According to transition-state theory on HSE06-D3(BJ)//r2SCAN+rVV10 (no better than guessing on published processes), the initial uptake of MoO2Cl2 after the inhibitor (dimethylamino)trimethylsilane (100 Pa; a full layer wherever it stays) on Si(100)-(2×1), with one Cl on each dimer atom versus amorphous HfO2 with 6.7 OH per nm² (precursor at 10 Pa) (remark: r2SCAN+rVV10 missed its lab check on sticking probabilities; first steps on ideal surfaces, not a film's selectivity; one patch of a glass that a learned potential made; the limits are for a further step that takes 1 s or no time; this approach missed its lab check on selectivity) has a lower bound for the base-10 logarithm of the ratio of uptake rates on Cl-passivated Si versus HfO$_2$ at 250 °C of -13.6 and a log10 uptake rate ratio (Cl-terminated Si/HfO$_2$, 250 °C, upper bound) of -7.3.